Computed values

## V2Sn2SSe7 (Cm), P substituting for Se (site 5 of 7), 14.3% P
MS-PBEl results
density of states within about 0.4 eV of the Fermi level: 0.457 states/eV per atom
spin polarisation near the Fermi level: 35.95 %
net spin moment of the cell: 2.563 μB
largest spin moment on one atom: 1.719 μB

## monoclinic B₃Si (#12), substitutional Zn impurity at the B site (site 4 of 4), substituted fraction x = 1/48
DFT-LDA results
remark: doubtful: it includes the strain energy of another functional's geometry
substitution energy: 3.57 eV

## Hf3S9SeZr2 (P3m1), Cl atom occupying a S lattice site (Cl_S) (site 7 of 9), substitution level 1/27
GGA-PBEsol results
remark: doubtful: it includes the strain energy of another functional's geometry
substitution energy: 0.02 eV

## BrI3Mg2 (Pm), neutral O at an interstitial site (O_i), 24-atom simulation cell
r²SCAN+D3(BJ) results
largest shift of a host atom: 0.583 Å

## InN8Sc5Y2 (R3m), neutral Sc-site vacancy (V_Sc) (site 2 of 5), 48-atom simulation cell
DD-r²SCANH results
remark: doubtful: the moment doesn't fit the electron count, so bands are partly filled on this k-mesh
calculated widest gap near the Fermi level: 1.008 eV
calculated gap between filled and empty levels: 0.000 eV
net spin moment of the cell: 2.5 μB
largest spin moment on one atom: 0.461 μB

## BaCa3Al8 (P3m1), Sc substituting for Ca (next to 12 Al, 3 Ba and 1 Ca), 1 in 9
r²SCAN results
density of states within about 0.4 eV of the Fermi level: 0.473 states/eV per atom

## F3KMn, (100)-oriented film, thickness ~9 Å, H replacing the outermost F atoms
HSE results
ionization potential: 5.08 eV

## Al4CuPd2 (P4/mmm)
r²SCAN results
lattice constant a: 4.216 Å
lattice constant c: 5.950 Å